[LDA] V2AgO6 (space group P-1), neutral V-on-Ag antisite, 36-atom cell, from the pure elements (remark: doubtful: it includes the strain energy of another functional's geometry): ΔEf = -6.96 eV